{"formula": "TiPtO4", "sg": "I4_1md", "xc": "DFT (r2SCAN)", "elastic constant C11 [GPa]": 473, "elastic constant C12 [GPa]": 35.5, "elastic constant C13 [GPa]": 198, "elastic constant C33 [GPa]": 437, "elastic constant C44 [GPa]": 105, "elastic constant C66 [GPa]": 23.8}